crystal & space group & system & functional & remark & result \\
\hline
AgCoSbTe3 & P21 & (1 0 0) surface plane, nonmagnetic calculation & r²SCAN+rVV10 & - & work function φ 4.8 eV \\
CsCa2SmCu8Si6As2 & P4/mmm & - & r2SCAN meta-GGA & - & shear modulus 42 GPa; Young's modulus 105 GPa \\
Al2WO6 & P-31m & - & r²SCAN+U & - & crystallographic density Dx 6.62 g/cm^3 \\
Sc6Ta3C8Br & P-3m1 & - & r2SCAN meta-GGA & - & shear modulus 96 GPa; Young's modulus 242 GPa \\
CoPt2Al2 & I4/mmm & - & DFT (PBEsol) & - & crystallographic density Dx 12.68 g/cm^3; energy relative to the most stable decomposition products 124 meV/atom; density of states at the Fermi energy 0.36 per eV per atom \\
MgGe3O7 & P-1 & (-143) surface & r2SCAN meta-GGA & - & E_surf 1.1 J m-2 \\
Al3C & R-3m & - & r2SCAN meta-GGA & - & volume per atom 13 Å^3/atom \\
FePd8 & Immm & - & r2SCAN meta-GGA & 69% if the elements aren't told apart & proportion of the equilibrium particle surface occupied by the dominant facet type 41 % \\
Na2Se2O5 & P21/m & - & r2SCAN meta-GGA & - & B0 27 GPa \\
B2 ScCu & Pm-3m & - & r2SCAN meta-GGA & - & net magnetic moment μ 0.0 μ_B/atom \\
GdAgHg7Cd3Te4Se8 & P1 & (2 -1 0) surface plane & r²SCAN+rVV10 & - & E_surf 0.3 J m-2 \\
InBO2 & P41 & - & r2SCAN meta-GGA & - & net magnetic moment μ 0.0 μ_B/atom \\
KPtGa2 & P21/c & (1 0 -1) surface plane & r²SCAN+rVV10 & - & E_surf 0.7 J m-2 \\
La6Rh5 & Pnnm & (0 1 1) surface plane & r2SCAN meta-GGA & - & E_surf 0.9 J m-2 \\
Sn9As6OS2 & Cm & - & r2SCAN meta-GGA & - & crystallographic density Dx 5.98 g/cm^3; energy relative to the most stable decomposition products 105 meV/atom; cohesive energy of the solid 3.28 eV atom⁻¹; density of states at the Fermi energy 0.08 per eV per atom \\
Rb3BaIO6 & R-3c & - & HSE06 hybrid DFT & - & theoretical energy band gap 3.5 eV \\
AuInS2 & R-3m & - & r2SCAN meta-GGA & - & theoretical energy band gap 1.3 eV \\
Ir3Ge7 & Im-3m & - & r2SCAN meta-GGA & - & crystallographic density Dx 10.93 g/cm^3; energy relative to the most stable decomposition products 10 meV/atom; cohesive energy of the solid 5.08 eV atom⁻¹; density of states at the Fermi energy 0.07 per eV per atom \\
Re5PtB & Cmcm & (043) surface & r2SCAN meta-GGA & - & E_surf 3.1 J m-2 \\
Mg2InAsTe2 & P63mc & - & r²SCAN+rVV10 & - & crystallographic density Dx 4.34 g/cm^3; energy relative to the most stable decomposition products 30 meV/atom; cohesive energy of the solid 3.17 eV atom⁻¹ \\
Be4Al6O12S & I-43m & - & r2SCAN meta-GGA & - & formation enthalpy -2.9 eV atom⁻¹ \\
HfSn & Cmcm & - & r2SCAN meta-GGA & - & crystallographic density Dx 10.93 g/cm^3; cohesive energy of the solid 5.06 eV atom⁻¹; density of states at the Fermi energy 0.436 per eV per atom \\
Ba7Sr6Hg(O2)14 & P-1 & gap: HSE06, wavelength: 589, thickness: 500 & r²SCAN with independent particles and HSE06's gap, where absorption reaches 1 per μm & - & E(α = 1 μm⁻¹) 3.33 eV \\
NH4Mo7S14·3NH3 & P3 & (0001) surface & r²SCAN+rVV10 & - & E_surf 0.2 J m-2 \\